| formula | symmetry | case | theory | remark | result |
|---|---|---|---|---|---|
| amorphous SiO2 film surface with an areal OH density of 4.1/nm² | - | reaction [CH3O3S]* + Hf(NMe2)4 → NMe2* + [CH3O3S]Hf(NMe2)3 (Hf(NMe2)4 = tetrakis(dimethylamido)hafnium) at a full inhibitor layer of methanesulfonic acid (bound by MeSO3H + OH* → CH3SO3* + H2O; 3.4 per nm²), less one molecule per cell,, surface cell area 1.45 nm², p = 10 Pa | transition-state theory on ωB97M-V//r²SCAN+rVV10 | not checked against measurements; a higher saddle may lie on the way; an unconfirmed saddle; one patch of a glass that a learned potential made; the separated products may be too high; the slab has a lower form; with estimated vibrations | log₁₀ of the net reaction rate per surface site (s⁻¹) at 150 °C, side reactions ignored 2.8; log₁₀ of the net reaction rate per surface site (s⁻¹) at 250 °C, side reactions ignored 1.4; log₁₀ of the net reaction rate per surface site (s⁻¹) at 350 °C, side reactions ignored 0.4 |
| underdense amorphous InGaZnO4 of density 5.53 g/cm³ | - | O atom (bonded to 2 In and 1 Ga; 2.74 Å from the defect) at interstitial H (charge -1; as H on metal; nearest metals In at 1.8 Å, In at 2.1 Å, Zn at 2.9 Å, In at 3.4 Å and In at 3.5 Å) | LAK on r²SCAN geometries | such values missed their lab check; a learned potential made the glass; usually not the lowest form at this charge | ¹⁷O C_Q 4.01 MHz |
| α-Al2O3 | R-3c, #167 | Zr_Al, charge -1, spin 1, about C3 symmetry, nucleus: Zr with 6 O at 2.12 to 2.23 Å, part of the defect and with the most spin | PBEsol on HSE06 geometries | hardly checked against measurements for such a metal; much of the isotropic part may be the PAW potential's error; the isotropic part is numerically unsure by about 3 MHz; the orbital term is left out, and may be large; the isotropic part lacks core polarization | isotropic ⁹¹Zr HFCC 97.5 MHz |
| Si(111) slab with a single H atom adsorbed on every top-layer atom | - | band of the Si-H stretch of SiH bonded to three Si (the lower in wavenumber of 2 such; 2 modes per cell) at the reacting site after the step Si-H* + Hf(NEtMe)4 → Si-Hf(NEtMe)3* + HNEtMe, in-plane cell area of 1.2 nm² | r²SCAN+rVV10 | not checked against measurements; this method's intensities are noisy on Si and Ge, and weak ones by twofold or more; the product may have lower forms | IR intensity per cell from the dynamic dipole normal to the surface 24 km/mol |
| reaction Ru(CH3C(CH)CHC(CH2)CH3)(EtCp)* → Ru(EtCp)* + CH3C(CH)CHC(CH2)CH3* on Ru(10-15) | - | - | harmonic transition-state theory on optB88-vdW//rev-vdW-DF2 | the same calculation in rev-vdW-DF2 missed its lab check on barriers; no saddle, as the path falls straight to the products | log10(k1/s⁻¹), forward step, T = 200 °C 0.8; log10(k1/s⁻¹), forward step, T = 300 °C 2.8; log10(k1/s⁻¹), forward step, T = 400 °C 4.3; base-10 logarithm of the per-site reverse rate constant in s⁻¹ at 300 °C and unit coverages -1.2 |
| Si3N4 glass | - | one N2 molecule, lowest-energy site in one cell, centered 2.61 Å from the nearest atom of the pristine glass, shortest contact N–Si 2.21 Å | r²SCAN on r²SCAN+rVV10 geometries | not checked against measurements; a learned potential made the glass; for the intact gas, which may also react with the glass | incorporation energy relative to the isolated gas species (negative if bound) 0.94 eV |
| Mo | Im-3m | Cu on Mo's site | optB86b-vdW on r²SCAN geometries | not checked against measurements | heat of solution of Cu from bulk copper 1.03 eV |
| amorphous HfO2 film surface with an areal OH density of 6.7/nm² | - | reaction O-H* + Ru(PhEt)(Et-chd) → O-Ru(PhEt)(Et-chd·H)* (Ru(PhEt)(Et-chd) = (1-ethyl-1,4-cyclohexadiene)(ethylbenzene)ruthenium), surface cell area 1.19 nm², p = 10 Pa | transition-state theory on HSE06-D3(BJ)//r²SCAN+rVV10 | r2SCAN+rVV10 missed its lab check on sticking probabilities; a lower path may exist; a structure isn't fully relaxed; crowded by its periodic images; one patch of a glass that a learned potential made; the product can fall back, so it assumes a further step that takes 1 s | log₁₀ of the net reaction rate per surface site (s⁻¹) at 150 °C, side reactions ignored -10.6; log₁₀ of the net reaction rate per surface site (s⁻¹) at 250 °C, side reactions ignored -9.2; log₁₀ of the net reaction rate per surface site (s⁻¹) at 350 °C, side reactions ignored -10.1; log₁₀ of the net reaction rate per surface site (s⁻¹) at 450 °C, side reactions ignored -11.0 |